formula & case & method & remark & result \\
\hline
gaseous ZrCpH & name: (cyclopentadienyl)hydridozirconium & ωB97M-V//ωB97X-D3(BJ) & a ground state's spin is unsure & Zr 4d component of the MO hosting the attached electron after geometry relaxation of the anion 85 %; C 2p component of the MO hosting the attached electron after geometry relaxation of the anion 13 %; RMS radius of the excess-electron orbital in the relaxed anion 1.8 Å \\
gaseous ZrCl(OMe)2 & name: chlorodimethoxozirconium & ωB97M-V//ωB97X-D3(BJ) & - & Zr 4d component of the MO hosting the attached electron after geometry relaxation of the anion 51 %; Zr 5s component of the MO hosting the attached electron after geometry relaxation of the anion 43 %; proportion of the added electron's orbital lying outside the occupied shells of the free atoms at the optimized anion geometry 5 %; RMS radius of the excess-electron orbital in the relaxed anion 2.3 Å \\